{"compound": "AgMgCl3", "space_group": "P-31m", "system": "(10-10) surface plane, 11.4 Å film", "method": "DFT (r2SCAN)", "electron affinity [eV]": 3.95}
{"compound": "ZnAu4Mg3", "space_group": "P4/mmm", "system": "(110) surface plane, 11.5 Å film", "method": "DFT (r2SCAN)", "mean distance to the nearest neighbour [Å]": 2.765, "distance between the film's outermost nuclei [Å]": 9.394, "shortest distance between two atoms [Å]": 2.722}
{"compound": "Ta3Nb2CrC6", "space_group": "P3m1", "system": "Mn substituting for Cr, 1 in 4", "method": "DFT (PBEsol)", "density of states within about 0.4 eV of the Fermi level [states/eV per atom]": 0.379, "spin polarisation near the Fermi level [%]": 8.32, "net spin moment of the cell [μB]": 6.638, "largest spin moment on one atom [μB]": 1.840}
{"compound": "IrTa", "space_group": "Pmma", "system": "Cd_Ir center (site 2 of 2), 1 in 12", "method": "SCAN+rVV10", "remark": "doubtful: it includes the strain energy of another functional's geometry", "substitution energy [eV]": 2.57}
{"compound": "Sn4Co", "space_group": "I4_1/acd", "system": "(110) surface plane, 4.3 Å film", "method": "DFT (PBEsol)", "density of states within about 0.2 eV of the Fermi level [states/eV per atom]": 0.657}
{"compound": "GaSeS", "space_group": "P1", "method": "DFT (PBEsol)", "energy of formation [eV per atom]": -0.45}
{"compound": "ZnMg5O6", "space_group": "P-4m2", "method": "DFT (PBEsol)", "volume [Å³ per atom]": 14.5}
{"compound": "NiHfP", "space_group": "P-6m2", "method": "r2SCAN+rVV10", "density of states within about 0.4 eV of the Fermi level [states/eV per atom]": 0.455}
{"compound": "Y6S3Te2Se4", "space_group": "P1", "method": "r2SCAN+rVV10", "remark": "doubtful: it includes the strain energy of another functional's geometry", "energy of formation [eV per atom]": -2.08}
{"compound": "FeYGe", "space_group": "I4/mmm", "method": "hybrid DFT (HSE06)", "remark": "doubtful: it includes the strain energy of another functional's geometry", "energy of formation [eV per atom]": -0.39}
{"compound": "MoPtNi2", "space_group": "I4/mmm", "system": "neutral Pt vacancy, 32-atom cell", "method": "vdW-DF-cx", "density of states within about 0.4 eV of the Fermi level [states/eV per atom]": 0.913}
{"compound": "LaAu2In2", "space_group": "I4/mmm", "method": "SOGGA", "density of states within about 0.2 eV of the Fermi level [states/eV per atom]": 0.539}
{"compound": "Sn4AuRb3", "space_group": "Pmmn", "system": "(100) surface plane, 17.7 Å film", "method": "HISS", "ionization potential [eV]": 3.38}
{"compound": "ZnCuTi6", "space_group": "P4/mmm", "system": "neutral V_Cu center, 32-atom cell, from the pure elements", "method": "DFT (PBEsol)", "defect formation energy [eV]": 2.58}
{"compound": "Nb4InC2Bi", "space_group": "P-6m2", "system": "(11-20) surface plane, 6.5 Å film", "method": "MACE-MPA-0 (machine-learned potential)", "surface energy [J/m²]": 1.66}
{"compound": "Ti2Pt", "space_group": "I4/mmm", "system": "Co substituting for Pt, 1 in 9", "method": "DFT (PBEsol)", "density of states within about 0.4 eV of the Fermi level [states/eV per atom]": 0.737}